Computed values

At the r2SCAN+rVV10 level, an inhibitor layer of aniline (bound by aniline → C6H6N* + ½ H2) on (110) face of tungsten with a half monolayer of atomic oxygen adsorbed in threefold hollow positions (2×1 periodicity) (1.70 nm² surface unit cell, packing density 0.6 molecules/nm²) shows a mean N-W bond length to the surface of 2.18 Å, a mean Bader charge of the largest adsorbed fragment of a molecule of -0.39 e and a change in the cell's dipole moment from the uninhibited surface (positive if its positive end points outward) of 0.58 e Å.